DFT results

tetragonal HfYSb (space group P4/nmm)
functional: PET-MAD-S 1.6 (machine-learned potential)
cell volume per atom: 25.1 Å³ per atom

orthorhombic ordered Ga₀.₅Al₀.₅As₀.₅Sb₀.₅ (space group Pmm2), under 3 GPa
functional: DFT-LDA
cell volume per atom: 24.1 Å³ per atom

hexagonal SnCuTa (space group P6₃/mmc)
functional: r2SCAN-L
cell volume per atom: 17.1 Å³ per atom

InGaPSb (space group Pmm2), +1% biaxial strain in the (100) plane
functional: GGA-PBEsol
cell volume per atom: 27.2 Å³ per atom